Computed values

According to GGA-PBEsol, CsYCdI6 (P312) has a minimum optical phonon frequency ω_min at the Γ point (imaginary modes negative) of 22.47 1/cm, an average electronic part of the relative permittivity of 3.709, a long-wavelength index of refraction (isotropic average) of 1.926 and an optical anisotropy Δn (ne − no) of -0.226. According to GGA-PBEsol, Ag5Ge (C2/m) has a minimum optical phonon frequency ω_min at the Γ point (imaginary modes negative) of 67.26 1/cm. According to PET-MAD-S 1.6 (machine-learned potential), NbWV2Si4 (Pmm2) (remark: doubtful: it relaxed to a cell whose proportions differ from the given one's by over 8%) has a minimum optical phonon frequency ω_min at the Γ point (imaginary modes negative) of 122.8 1/cm. At the r²SCAN+D3(BJ) level, tetradymite-type Sb2SeTe2 (R-3m) (+6.75% shear strain between [1-100] and [0001]) shows a minimum optical phonon frequency ω_min at the Γ point (imaginary modes negative) of 42.74 1/cm. At the HSE06 hybrid DFT level, Sn2PbSi (P-6m2) shows a minimum optical phonon frequency ω_min at the Γ point (imaginary modes negative) of 22.35 1/cm. At the CHGNet 0.3.0 (machine-learned potential) level, CuAgCoBr4 (I-4) (+3% uniaxial strain along [110], other dimensions held) shows a minimum optical phonon frequency ω_min at the Γ point (imaginary modes negative) of -26.38 1/cm. According to HSE06 hybrid DFT, InAlSb2 (P-4m2) (-1.6% biaxial strain in the (001) plane) has a minimum optical phonon frequency ω_min at the Γ point (imaginary modes negative) of 39.66 1/cm. According to GGA-PBEsol, In5As3Sb2 (I-4m2) has a minimum optical phonon frequency ω_min at the Γ point (imaginary modes negative) of 32.29 1/cm, a lattice thermal conductivity (κxx + κyy + κzz)/3 at 300 K of 8.549 W/m·K, a κph(300 K) perpendicular to the c axis of 9.721 W/m·K and an isotropic average of the lattice thermal conductivity tensor at 300 K in the absence of isotopic disorder of 8.570 W/m·K. At the r2SCAN meta-GGA level, In2CO (R-3m) shows a minimum optical phonon frequency ω_min at the Γ point (imaginary modes negative) of 49.63 1/cm. At the GGA-PBEsol level, Mn2CoAl (F-43m) (+1% uniaxial strain along [001]) (remark: doubtful) shows a minimum optical phonon frequency ω_min at the Γ point (imaginary modes negative) of 252.8 1/cm. At the GGA-PBEsol level, Ca4Ag3AuAs4 (Imm2) (on the lattice of Ca4Ag3AuP4) shows a minimum optical phonon frequency ω_min at the Γ point (imaginary modes negative) of -56.70 1/cm. According to PET-OMat-S (machine-learned potential), In3GaPSb3 (R3m) has a minimum optical phonon frequency ω_min at the Γ point (imaginary modes negative) of 25.86 1/cm. At the rVV10 level, Mo2PtS6 (C2/m) shows a minimum optical phonon frequency ω_min at the Γ point (imaginary modes negative) of 88.04 1/cm. At the GGA-PBEsol level, Ag2Se (P-3m1) shows a minimum optical phonon frequency ω_min at the Γ point (imaginary modes negative) of 67.20 1/cm. At the rVV10 level, Ti3Se2S4 (C2/m) shows a minimum optical phonon frequency ω_min at the Γ point (imaginary modes negative) of 92.00 1/cm. According to rigid-ion Morse (force field), brookite TiO2 has a minimum optical phonon frequency ω_min at the Γ point (imaginary modes negative) of 149.1 1/cm. According to r2SCAN meta-GGA, Mg3Ti2 (R-3m) has a minimum optical phonon frequency ω_min at the Γ point (imaginary modes negative) of 70.13 1/cm. According to SG4, Mg3Cu2In (P4/mmm) (on the lattice of Mg3Au2In) has a minimum optical phonon frequency ω_min at the Γ point (imaginary modes negative) of 64.34 1/cm. According to rVV10, HfSTe (P-6m2) has a minimum optical phonon frequency ω_min at the Γ point (imaginary modes negative) of 18.53 1/cm. According to PET-OMAD-S (machine-learned potential), LaPd2Au (R-3m) has a minimum optical phonon frequency ω_min at the Γ point (imaginary modes negative) of 33.66 1/cm. According to GGA-PBEsol, Li2MgGeTe4 (I-4) (+1% biaxial strain in the (001) plane) has a minimum optical phonon frequency ω_min at the Γ point (imaginary modes negative) of 35.91 1/cm, an average electronic part of the relative permittivity of 7.117 and a long-wavelength index of refraction (isotropic average) of 2.668. According to r2SCAN meta-GGA, Co2HfSi2 (I4/mmm) (+1% biaxial strain in the (110) plane) has a minimum optical phonon frequency ω_min at the Γ point (imaginary modes negative) of 133.4 1/cm. According to r2SCAN meta-GGA, NaK2Br3 (I4/mmm) has a minimum optical phonon frequency ω_min at the Γ point (imaginary modes negative) of 38.14 1/cm, an average electronic part of the relative permittivity of 2.522, a long-wavelength index of refraction (isotropic average) of 1.588 and an optical anisotropy Δn (ne − no) of -0.002. At the GGA-PBEsol level, Zr2TiPt3GeSi2 (Imm2) shows a minimum optical phonon frequency ω_min at the Γ point (imaginary modes negative) of 93.98 1/cm, an average electronic part of the relative permittivity of 17.30 and a long-wavelength index of refraction (isotropic average) of 4.160.